We ran PBEsol on a (101̄0) slab of potassium yttrium telluride KYTe₂ in R3̄m (12.8 Å thick) and found that its γ_surf is 0.95 J/m2. When a (112̄0) slab of intermetallic ScInAl in P6̄m2 (7.0 Å thick) is calculated with LDA (remark: doubtful: it includes the strain energy of another functional's geometry), the γ_surf is 1.19 J/m2. We ran optB88-vdW on a (0 0 1) slab of intermetallic Hf₅Ru₆Sn in Immm (13.6 Å thick) (remark: doubtful: it includes the strain energy of another functional's geometry) and found that its γ_surf is 2.73 J/m2. We ran r2SCAN on the (10-10) surface of LaNi2Ga in P63/mmc (7.2 Å film) and found that its γ_surf is 1.64 J/m2. When a (112̄0) slab of cadmium zinc selenide Cd₂Zn₃Se₅ in R3m (4.1 Å thick) is calculated with SOGGA (remark: doubtful: it includes the strain energy of another functional's geometry), the γ_surf is 0.29 J/m2. We ran r2SCAN+D4 on the (10-10) surface of Cs2CaCdI6 in P-3m1 (7.1 Å film) and found that its γ_surf is 0.11 J/m2. We ran HSE06 on a (0 0 1) slab of intermetallic Ca₂LaCu₄Ga₂ in C2/m (16.1 Å thick) (remark: doubtful: it includes the strain energy of another functional's geometry) and found that its γ_surf is 0.75 J/m2. When a (1 1 0) slab of intermetallic Sc₄HfRu in P4/mmm (4.5 Å thick) is calculated with r2SCAN, the γ_surf is 1.38 J/m2. When a (101̄1) slab of intermetallic Y₄Pd₂Ag in R3̄m (4.2 Å thick) is calculated with HISS (remark: doubtful: it includes the strain energy of another functional's geometry), the γ_surf is 1.00 J/m2. When the (0001) surface of Ti6Al2O in P-3m1 (13.9 Å film) is calculated with SevenNet-l3i5 (machine-learned potential), the γ_surf is 1.54 J/m2. We ran MS0 on a (0 1 0) slab of silver tin selenide Ag₂SnSe₃ in Fdd2 (12.8 Å thick) (remark: doubtful: it includes the strain energy of another functional's geometry) and found that its γ_surf is 0.28 J/m2. We ran PBEsol on a (0 1 0) slab of intermetallic HfIn₂ in Cmmm (6.7 Å thick) and found that its γ_surf is 1.33 J/m2. When a (0 1 0) slab of nickel silicide Ni₅Si in Pmmn (10.9 Å thick) is calculated with r2SCAN+rVV10, the γ_surf is 2.78 J/m2. When the (110) surface of EuTiO3Cl in C2/m (10.7 Å film) is calculated with SevenNet-l3i5 (machine-learned potential), the γ_surf is 0.53 J/m2. When a (112̄0) slab of Y₂C electride (10.7 Å thick) is calculated with LDA, the γ_surf is 1.44 J/m2. We ran mBEEF on a (1 0 0) slab of intermetallic TaIr in Pmma (20.6 Å thick) (remark: doubtful: it includes the strain energy of another functional's geometry) and found that its γ_surf is 2.46 J/m2. When a (101̄0) slab of intermetallic Zr₃IrRh₂Zn₃ in P6̄2m (18.8 Å thick) is calculated with r2SCAN, the γ_surf is 1.92 J/m2. When a (101̄1) slab of intermetallic RuRh₄ in R3̄m (4.6 Å thick) is calculated with HSE06 (remark: doubtful: it includes the strain energy of another functional's geometry), the γ_surf is 2.67 J/m2. When a (0 1 0) slab of intermetallic Mg₄La₂PtAg in Amm2 (6.6 Å thick) is calculated with PBEsol, the γ_surf is 1.01 J/m2. When a (0 1 0) slab of cesium strontium zinc sulfide Cs₂SrZn₂S₄ in C2/m (4.1 Å thick) is calculated with PBEsol, the γ_surf is 0.44 J/m2. We ran r2SCAN on a (1 1 0) slab of intermetallic Zr₂Al₃ in P4/m (4.7 Å thick) and found that its γ_surf is 2.09 J/m2. We ran r2SCAN on the (110) surface of Cs2GeBr6 in Fm-3m (11.3 Å film) and found that its γ_surf is 0.12 J/m2. We ran HSE06 on the (010) surface of ZrTiSi4 in P-1 (15.1 Å film) (remark: doubtful: it includes the strain energy of another functional's geometry) and found that its γ_surf is 1.77 J/m2. When the (100) surface of Fe4Pt4Ni in I4/mmm (12.1 Å film) is calculated with HISS (remark: doubtful: it includes the strain energy of another functional's geometry), the γ_surf is 2.08 J/m2. When a (1 0 0) slab of calcium manganese ruthenium germanide CaMnRuGe₂ in I4̄m2 (6.0 Å thick) is calculated with PET-OMat-S (machine-learned potential), the γ_surf is 1.39 J/m2. We ran HISS on a (101̄1) slab of cobalt platinum oxide CoPt₂O₆ in P3̄1m (12.0 Å thick) (remark: doubtful: it includes the strain energy of another functional's geometry) and found that its γ_surf is 0.58 J/m2. When a (1 0 1) slab of intermetallic Mg₅Y in P4/mmm (6.7 Å thick) is calculated with PET-MAD-S 1.6 (machine-learned potential), the γ_surf is 0.90 J/m2. We ran r2SCAN on the (100) surface of Y2ScGe2 in P4/mbm (10.9 Å film) and found that its γ_surf is 1.56 J/m2. We ran LDA on a (112̄0) slab of Cd₂Mg₂S₃Te in P3m1 (8.4 Å thick) (remark: doubtful: it includes the strain energy of another functional's geometry) and found that its γ_surf is 0.46 J/m2. We ran PET-OMAD-S (machine-learned potential) on the (110) surface of CaZrIr2 in P4/mmm (6.8 Å film) and found that its γ_surf is 1.59 J/m2. We ran PET-OMAD-S (machine-learned potential) on a (1 1 0) slab of iridium platinum germanide IrPtGe₄ in I4₁/amd (6.3 Å thick) and found that its γ_surf is 1.03 J/m2. We ran HSE06 on the (110) surface of PtAu4Cu5 in P4/mmm (7.9 Å film) (remark: doubtful: it includes the strain energy of another functional's geometry) and found that its γ_surf is 1.31 J/m2.